Calculations on Pnma YAlO3(001) on Fd-3m Si(110) with r2SCAN+rVV10 yield an interfacial work of separation of 2.16 J/m2, a d_min (film–substrate) of 1.77 Å and an interface dipole (ID) of -2.59 eV. Calculations on VTc(110) [Pm-3m] on ZnF2(110) [P4_2/mnm] with r2SCAN+rVV10 (remark: this method failed a lab check: work of separation) yield an interfacial work of separation of 1.32 J/m2. With r2SCAN+rVV10, we obtain for Fm-3m MgO(100) on Pn-3m Cu2O(110), fit 2 an interfacial work of separation of 0.973 J/m2, a d_min (film–substrate) of 1.88 Å and an interface dipole (ID) of -2.14 eV. Calculations on W5Si3(110) [I4/mcm] on C(110) [Fd-3m] with r2SCAN+rVV10 (remark: this method failed a lab check: work of separation) yield an interfacial work of separation of 5.08 J/m2. With r2SCAN+rVV10, we obtain for SrSnO3(001) [Pnma] on BaTiO3(11-20) [R3m] an interfacial work of separation of 2.98 J/m2, a d_min (film–substrate) of 2.01 Å and an interface dipole (ID) of 0.417 eV. Calculations on AuSn(10-11) [P6_3/mmc] on BN(0001) [P6_3/mmc], lattice match 2 with r2SCAN+rVV10 (remark: this method failed a lab check: work of separation) yield an interfacial work of separation of 0.402 J/m2. Calculations on Al(111) [Fm-3m] on BN(0001) [P6_3/mmc] with r2SCAN+rVV10 (remark: this method failed a lab check: work of separation) yield an interfacial work of separation of 0.338 J/m2. With r2SCAN+rVV10, we obtain for Ag2F(10-10) [P-3m1] on InF3(01-12) [R-3c] (remark: this method failed a lab check: work of separation) an interfacial work of separation of 0.931 J/m2. Calculations on P63mc InN(10-10) on F-43m AlP(100) with r2SCAN+rVV10 yield an interfacial work of separation of 2.18 J/m2, a d_min (film–substrate) of 1.83 Å and an interface dipole (ID) of -0.753 eV. Calculations on NbPd3(112) [I4/mmm] on Pa(110) [I4/mmm] with r2SCAN+rVV10 yield an interfacial work of separation of 3.82 J/m2, a d_min (film–substrate) of 2.74 Å and a contact potential difference (CPD) of 1.29 eV. Calculations on Im-3m W(110) on P6/mmm SrPd5(0001), fit 3 with r2SCAN+rVV10 yield an interfacial work of separation of 5.06 J/m2, a d_min (film–substrate) of 2.55 Å and a contact potential difference (CPD) of -0.278 eV. Calculations on Fm-3m Pt(100) on P63cm YInO3(10-10) with r2SCAN+rVV10 (remark: this method failed a lab check: work of separation) yield an interfacial work of separation of 1.80 J/m2.